Simulation summary

[LDA + Kubo-Greenwood on PBEsol geometries] VSi2 in P6222, No. 180, anti-site disordering, LRO parameter S = 0.76 (S = 1 ordered, S = 0 random), ferromagnetic starting moments, static lattice, direction-averaged, two-current model with spin channels in parallel (remark: not checked against measurements; spin mixing could raise it; the host has few or slow carriers, so it may be off severalfold): ρ0 = 206 μΩ-cm
[PBEsol + Kubo-Greenwood] Co50Ti50 in the amorphous state, melt-quench structure, FM start, frozen ions, spin-up and spin-down conductivities added (remark: this method missed its lab check on glasses; spin mixing could raise it; a learned potential made the glass): zero-temperature resistivity = 172 μΩ-cm
[LDA + Kubo-Greenwood on PBEsol geometries] W in Im-3m, No. 229, zirconium atoms randomly occupying tungsten lattice sites, mean over directions with stationary atoms, 3.0 defects for every 100 sites of the host lattice (remark: the extrapolation to zero broadening is over 20% unsure; spin-orbit coupling, which is left out, would probably raise it): ρ0 = 3.6 μΩ-cm, ρ_res/c (c = defect concentration) = 1.2 μΩ cm per % of sites
[PBEsol + Kubo-Greenwood] NiAl in Pm-3m, No. 221, tungsten atoms randomly occupying aluminum lattice sites, c = 11.8/100 per lattice site, or 24% relative to Al sites only, static ions, directional average: ρ0 = 127 μΩ-cm, ρ_res/c (c = defect concentration) = 11 μΩ cm per % of sites
[LDA + Kubo-Greenwood on PBEsol geometries] Cu in Fm-3m, No. 225, molybdenum atoms randomly occupying copper lattice sites, 12.0 for every 100 sites of the host lattice, starting from ferromagnetic order, stationary atoms, mean over transport directions, conductivities of both spins summed (remark: spin mixing could raise it; relaxed without spin): ρ0 = 134 μΩ-cm, ρ_res/c (c = defect concentration) = 11 μΩ cm per % of sites
[r²SCAN + Kubo-Greenwood on PBEsol geometries] Ta in Im-3m, No. 229, ruthenium atoms randomly occupying tantalum lattice sites, mean over directions with stationary atoms, 12.0 defects for every 100 sites of the host lattice: ρ0 = 20.1 μΩ-cm, ρ_res/c (c = defect concentration) = 1.7 μΩ cm per % of sites
[PBEsol + Kubo-Greenwood] CuAl2 in I4/mcm, randomly placed Cl atoms on Al sites, 2.9 per 100 lattice sites, or 4% of the Al sites, atoms at rest, averaged over directions (remark: many defects may have changed form on relaxing): ρ0 = 31.6 μΩ-cm, ρ_res/c (c = defect concentration) = 11 μΩ cm per % of sites